Simulation summary

The reaction HfCp(NMe2)3 → Hf(C5H5)(NMe2)2* + NMe2* (HfCp(NMe2)3 = (cyclopentadienyl)tris(dimethylamido)hafnium) at a full inhibitor layer of butanoic acid (bound by nPrCOOH → C4H7O2* + ½ H2; 6.1 per nm²), less one molecule per cell, on pristine Cu(111) (in-plane cell area 1.48 nm², pressure of the gas 10 Pa) was studied in transition-state theory on r2SCAN+rVV10 (remark: not checked against measurements; a higher saddle may lie on the way; a surface atom is drawn up, over an unknown barrier; an unconfirmed saddle; the product can fall back, so it assumes a further step that takes 1 s; with estimated vibrations), where its log10 of the site-normalised net rate (s⁻¹) at 150 °C, parallel reactions not considered equals -50.9, its log10 of the site-normalised net rate (s⁻¹) at 250 °C, parallel reactions not considered equals -44.5 and its log10 of the site-normalised net rate (s⁻¹) at 350 °C, parallel reactions not considered equals -40.1. Within transition-state theory on rev-vdW-DF2//r2SCAN+rVV10, the reaction [C6H5N]H* + Y(MeCp)3 → [C6H5N]Y(MeCp)2* + MeCpH (Y(MeCp)3 = tris(methylcyclopentadienyl)yttrium) at a full inhibitor layer of aniline (bound by aniline + OH* → C6H6N* + H2O; 4.2 per nm²) on amorphous HfO2 surface bearing 6.7 OH groups per nm² (in-plane cell area 1.19 nm², pressure of the gas 10 Pa) (remark: not checked against measurements; from a constrained structure, not a true saddle; one patch of a glass that a learned potential made; with estimated vibrations) is found to have a log k (base 10, k in s⁻¹) for the surface reaction from the adsorbed state at 250 °C of -25.1.